formula & symmetry & case & theory & remark & result \\
\hline
monoclinic ZrO₂ & P2₁/c & point defect Mn_Zr, total spin moment of 1 μB in the +2 charge state and 2 μB in the +1 charge state & HSE06 & the spin is unsure; may be a broken-symmetry spin state; such energies were too low in their lab check & vertical transition energy for radiative electron capture, initial charge state +2 3.86 eV \\
monoclinic HfO2 & P21/c & Sc on Hf's site next to interstitial Cu, net spin 1 μB at charge +1 and 0 μB at charge 0 & HSE06 & such energies were too low in their lab check & vertical transition energy for radiative electron capture, initial charge state +1 1.49 eV; vertical absorption energy for exciting an electron from the defect at charge 0 to the conduction band 4.57 eV \\
α-quartz SiO₂ & - & V_Si-Hᵢ, total spin moment of 2 μB in the +1 charge state and 1 μB in the 0 charge state & r²SCAN & such energies were too low in their lab check & vertical transition energy for radiative electron capture, initial charge state +1 1.09 eV; optical ionization energy (vertical) for hole detrapping from charge +1 5.52 eV \\
Hf1 O4 Zr1 & Pc & point defect Fe_Hf, N↑ − N↓ equivalent to 4 μB at q = +2 and 5 μB at q = +1, higher-lying local minimum at q = +1 & HISS & the same atoms are lower as another defect; a lower electronic state was found; such values missed their lab check & vertical transition energy for radiative electron capture, initial charge state +2 4.36 eV \\
wurtzite GaN & P63mc & Ge on Ga's site next to Li on Ga's site, net spin 2 μB at charge +1 and 1 μB at charge 0 & DD-r2SCAN & such values missed their lab check & vertical transition energy for radiative electron capture, initial charge state +1 2.41 eV; optical ionization energy (vertical) for hole detrapping from charge +1 1.28 eV \\
β-Ga₂O₃ & - & S_O-V_Ga, with the Ga site 4-coordinated by O (⟨d⟩ = 1.84 Å) and the O site 3-coordinated by Ga (⟨d⟩ = 1.87 Å), net spin moment 1 μ_B at q = +2, 0 μ_B at q = +1, q = +1 metastable & r²SCAN & it has rearranged away from the named sites; one charge is never the lowest (negative U); the same atoms are lower as another defect; the host also self-traps holes; such energies were too low in their lab check & vertical emission energy for radiative capture of a hole by the defect in charge state +1 0.67 eV \\
rutile (TiO₂) & - & point defect Y_Ti, total spin moment of 1 μB in the 0 charge state and 0 μB in the -1 charge state & HISS & depends on the cell's size; such values missed their lab check & vertical transition energy for radiative electron capture, initial charge state 0 1.76 eV \\
cubic Y2O3 & Ia-3 & Sn on Y's site, on the Y site with 6 O neighbours at a mean 2.28 Å, net spin 1 μB at charge 0 and 0 μB at charge -1 & DD-r2SCAN & one charge is never the lowest (negative U); such values missed their lab check & vertical transition energy for radiative electron capture, initial charge state 0 1.02 eV; vertical absorption energy for exciting an electron from the defect at charge -1 to the conduction band 3.97 eV \\
bixbyite In₂O₃ & - & point defect Tc_In, indium site having 6 oxygen neighbours, mean distance 2.18 Å, excess of spin-up over spin-down worth 2 μB at charge +2 and 3 μB at charge +1, charge +2 relaxed to a metastable form & r²SCAN & such energies were too low in their lab check & vertical transition energy for radiative electron capture, initial charge state +2 0.45 eV \\
Si & - & In_Si-Oᵢ, total spin moment of 1 μB in the 0 charge state and 0 μB in the -1 charge state & DD-r2SCAN & the pair isn't bound at some charges; such values missed their lab check & vertical transition energy for radiative electron capture, initial charge state 0 0.45 eV; optical ionization energy (vertical) for hole detrapping from charge 0 0.69 eV \\
sapphire (Al₂O₃) & - & point defect N_O, total spin moment of 1 μB in the +4 charge state and 0 μB in the +3 charge state & HISS & it has rearranged away from the named sites; the same atoms are lower as another defect; an unsure charge correction; such values missed their lab check & vertical transition energy for radiative electron capture, initial charge state +4 6.63 eV; optical ionization energy (vertical) for hole detrapping from charge +4 2.81 eV \\
4H-SiC & P63mc & Mg on Si's site next to interstitial C, on the quasi-cubic site of Si, net spin 1 μB at charge -1 and 0 μB at charge -2 & DD-r2SCAN & such values missed their lab check & vertical transition energy for radiative electron capture, initial charge state -1 0.29 eV; vertical absorption energy for exciting an electron from the defect at charge -2 to the conduction band 1.34 eV; vertical emission energy for radiative capture of a hole by the defect in charge state -2 2.16 eV; optical ionization energy (vertical) for hole detrapping from charge -1 3.21 eV \\